Calculated properties

SrAuP (space group P63/mmc), (10-12) surface; r²SCAN; surface formation energy 0.72 J m⁻²
Ca2MnAl3(21-30) surface (space group P63/mmc, No. 194); r²SCAN; surface formation energy 1.03 J m⁻²
Li2RuNbO6 (space group Pc), (011) surface; r²SCAN; surface formation energy 1.02 J m⁻²
PbGe2O6(11-22) surface (space group P-31m, No. 162); r²SCAN; surface formation energy 1.29 J m⁻²
ordered Cd0.5Zn0.5S(122) surface (space group Pmn21, No. 31); r²SCAN; surface formation energy 0.49 J m⁻²
MoMnRu6(10-11) surface (space group P-6m2, No. 187); r2SCAN+rVV10; surface formation energy 3.36 J m⁻²
Pd7B3 (space group P63mc), (10-11) surface; r²SCAN; surface formation energy 1.64 J m⁻²
CuBeO2(101) surface (space group P42/mmc, No. 131); r²SCAN (remark: may be polar); surface formation energy 1.37 J m⁻²
ZrTi3Mn6Si2(0001) surface (space group P3m1, No. 156); r²SCAN; surface formation energy 2.31 J m⁻²
Ca4RuO6(11-20) surface (space group R-3c, No. 167); r²SCAN; surface formation energy 0.99 J m⁻²
CsSi (cesium monosilicide) (space group I41/acd, No. 142), (001) facet; r²SCAN; surface formation energy 0.23 J m⁻²
Zr3O3N2 (space group Cmcm), (010) surface; r²SCAN; surface formation energy 1.19 J m⁻²
CaF2 (calcium fluoride) (space group P42/mnm, No. 136), (210) facet; r²SCAN; surface formation energy 0.64 J m⁻²; vs expt.: CaF2 (Fm-3m): surface energy = 0.45 J/m² (298 K)
Mn3N (space group P6322), (20-21) surface; r²SCAN; surface formation energy 1.63 J m⁻²
Th3BiSb3(13-41) surface (space group R3c, No. 161); r2SCAN+rVV10 (remark: may be polar); surface formation energy 1.15 J m⁻²
Na6Li5Cu3SnTe9(111) surface (space group C2221, No. 20); r²SCAN (remark: perhaps lowered by a distortion); surface formation energy 0.36 J m⁻²
chalcopyrite BeSiAs2 (space group I-42d), (110) surface; r²SCAN; surface formation energy 1.00 J m⁻²
MgGa6GeAs8(311) surface (space group F-43m, No. 216); r²SCAN; surface formation energy 0.86 J m⁻²
FeNi2Ge3(120) surface (space group Pnma, No. 62); GGA-PBEsol; surface formation energy 1.79 J m⁻²
Nb6Mn6ZnGaSi4 (space group P-62m), (10-10) surface; r²SCAN; surface formation energy 2.22 J m⁻²
WP (tungsten phosphide) (space group I41md, No. 109), (112) facet; r²SCAN; surface formation energy 1.70 J m⁻²
CsBaBi (space group F-43m), (110) surface; r2SCAN+rVV10; surface formation energy 0.28 J m⁻²
Fe5BeB2 (space group I4/mcm), (112) surface; r²SCAN; surface formation energy 2.79 J m⁻²
Sm2MoMn3Ge4(010) surface (space group C222, No. 21); r²SCAN; surface formation energy 1.39 J m⁻²
Zr2ZnN(130) surface (space group Cmcm, No. 63); r²SCAN; surface formation energy 1.81 J m⁻²
FeS2 (iron disulfide) (space group I-42d, No. 122), (112) facet; r2SCAN+rVV10; surface formation energy 0.05 J m⁻²
FeRu3(0001) surface (space group P-6m2, No. 187); r²SCAN; surface formation energy 2.53 J m⁻²
defect stannite zinc gallium selenide(101) surface (space group I-42m, No. 121); r2SCAN+rVV10; surface formation energy 0.65 J m⁻²
NbCr2C2(0001) surface (space group P-3m1, No. 164); r²SCAN; surface formation energy 1.65 J m⁻²
HfZn3(111) surface (space group Fm-3m, No. 225); r²SCAN; surface formation energy 1.09 J m⁻²
MnFe3N4(110) surface (space group I-42m, No. 121); r²SCAN; surface formation energy 1.54 J m⁻²
MnNiGe (space group F-43m), (110) surface; r²SCAN; surface formation energy 1.50 J m⁻²